DFT (PBEsol) gives La2YSbAs (Pmc21) an enthalpy of formation of -1.15 eV atom⁻¹. rVV10 gives C5H8Se3 (C2/c) an effective mass of electrons of 2.46 m₀. SCAN+rVV10 predicts that Cu7PtAu (Imm2) (+2.4% biaxial strain in the (100) plane) has a density of states within about 0.2 eV of the Fermi energy of 0.336 states/eV per atom. hybrid DFT (HSE06) predicts that Cd2InSbO6 (R3) (+0.75% uniaxial strain along [0001]) has a computed min. direct gap of 2.375 eV, a hole conductivity effective mass (directional harmonic mean) of 2.295 m₀, a ΔE vs. the undeformed cell of 0.280 meV atom⁻¹ and a uniaxial stress (+ tensile, − compressive) of 1.131 GPa. DFT (r2SCAN) predicts that Pt4Al (I4/m) has a mean atomic volume of 15.0 Å³/atom. DFT (PBEsol) gives Ti6Fe5Al (Immm) (at 8 GPa) a mean atomic volume of 12.4 Å³/atom. DFT (PBEsol) predicts that HfW4Si3C8 (P3m1) (-1.5% biaxial strain in the (0001) plane) has a computed E_gap of 0.00 eV. DFT (PBEsol) gives Y4CoNi3Ga8 (Cm) a density of states within about 0.4 eV of the Fermi energy of 0.539 states/eV per atom. rSCAN predicts that Ca2Al2Te5 (P-3m1) (remark: doubtful: it includes the strain energy of another functional's geometry) has an enthalpy of formation of -1.09 eV atom⁻¹. EAM (force field) predicts that Ti2Fe7 (Fmmm) has a bulk modulus of 167 GPa. hybrid DFT (HSE06) gives AlSiO3 (P-31m) (+2% uniaxial strain along [1-100]) (remark: doubtful) an effective mass of electrons of 1.10 m₀. MS1 predicts that NaCl3 (R-3m) (-1% uniaxial strain along [1-100]) (remark: doubtful: the cells may differ in a second way, such as a distortion that only some of them made, so their differences needn't come from the stated change) has a mean atomic volume of 29.4 Å³/atom.